We ran r2SCAN-D4//ωB97X-D3(BJ) on the gas-phase abstraction Sc(acac)3 + H → Sc(CH3C(O)CHC(CH2)O)(acac)2 + H2 (acac: acetylacetonate) (remark: the same calculation in ωB97M-V missed its lab check on activation energies) and found that its doublet TS enthalpy relative to isolated reactants (T = 298 K) is -3.3 kJ mol⁻¹. We ran r2SCAN-D4//ωB97X-D3(BJ) on the gas-phase protolysis ScCp2Cl + HCl → ScCpCl2 + CpH (remark: the same calculation in ωB97M-V missed its lab check on activation energies; the saddle lies below the separated products) and found that its Δ‡H at 298 K (singlet PES, referenced to separated reactants) is -17.5 kJ mol⁻¹. We ran PBE0-D3(BJ)//ωB97X-D3(BJ) on the gas-phase reaction MoO2(acac)2 + SiH3NHSiH3 → MoO(N(SiH3)2)(acac)2(OH) (second reactant: a molecular model of an imide bridge; surface modeled: silicon nitride; acac: acetylacetonate) (remark: not checked against measurements; part of the path wasn't followed, so the barrier may be higher) and found that its Δ‡H at 298 K (singlet PES, referenced to separated reactants) is 112.9 kJ mol⁻¹. We ran ωB97M-V//ωB97X-D3(BJ) on Si(OCH3)4 + CH3 → Si(OCH2)(OCH3)3 + CH4 (abstraction, gas phase) (remark: this method missed its lab check on activation energies) and found that its doublet TS enthalpy relative to isolated reactants (T = 298 K) is 43.5 kJ mol⁻¹. When the bimolecular oxidative-addition reaction between IrCl(CO)3(g) and SiH2Cl2(g) producing Ir(SiH2Cl)Cl2(CO)3(g) is calculated with PBE0-D3(BJ)//ωB97X-D3(BJ) (remark: the same calculation in ωB97M-V missed its lab check on activation energies), the Δ‡H at 298 K (singlet PES, referenced to separated reactants) is 94.8 kJ mol⁻¹. When the gas-phase ligand-exchange reaction SiH2I2 + SiCl4 → SiHClI2 + SiHCl3 is calculated with CCSD(T)//ωB97X-D3(BJ) (remark: not checked against measurements; its basis overbinds saddles with such heavy atoms, so the barrier is probably too low), the Δ‡H at 298 K (singlet PES, referenced to separated reactants) is 183.9 kJ mol⁻¹. We ran ωB97M-V//ωB97X-D3(BJ) on the gas-phase reaction Hf(MeCp)2(CH3)2 + Si(OH)(CH3)(OSiH3)2 → Hf(OSi(CH3)(OSiH3)2)(MeCp)(CH3)2 + MeCpH (second reactant: a molecular model of a silanol beside a methyl; surface modeled: a low-k organosilicate; MeCpH: 1-methylcyclopentadiene) (remark: not checked against measurements; part of the path wasn't followed, so the barrier may be higher) and found that its Δ‡H at 298 K (singlet PES, referenced to separated reactants) is 48.9 kJ mol⁻¹. We ran PBE0-D3(BJ)//ωB97X-D3(BJ) on the gas-phase protolysis Cu(P(CH3)3)Cp + HCOOH → Cu(P(CH3)3)(HCOO) + CpH (remark: the same calculation in ωB97M-V missed its lab check on activation energies; the saddle lies below the separated products) and found that its Δ‡H at 298 K (singlet PES, referenced to separated reactants) is 5.0 kJ mol⁻¹.